Calculated properties

V_O with added N near the a-SiO2/a-InGaZnO4 interface, 3.1 Å into the amorphous InGaZnO4 from interface 2 by HSE06 (remark: one site in one model; a metastable level; the glass itself may hold the carrier; the passivant doesn't stay bonded at the defect; the defect moves or rebonds away from this site; includes a wider rearrangement of the stack; an unsure charge correction; its depth differs with its charge; this method missed its lab check) -> thermodynamic charge-state transition energy (+5/+4) measured from the valence band top of amorphous InGaZnO4 2.31 eV